Computed values

According to PBEsol, a (0 0 1) slab of orthorhombic Ni2AuSn (#63) (4.3 Å thick) has a surface energy of 1.23 J/m^2.
According to PBEsol, a (1 1 0) slab of tetragonal ordered Nb0.5Ta0.5C (#123) (6.7 Å thick) (remark: doubtful: it includes the strain energy of another functional's geometry) has a surface energy of 1.87 J/m^2.
At the optB88-vdW level, a (11-20) slab of trigonal silicon carbide (SiC) (#156) (4.6 Å thick) (remark: doubtful: it includes the strain energy of another functional's geometry) shows a surface energy of 2.83 J/m^2. In experiments on SiC (hexagonal, P63mc), the mean surface energy is 3 J/m².
According to LDA, a (0 0 1) slab of rock-salt rubidium bromide (13.6 Å thick) has a surface energy of 0.19 J/m^2.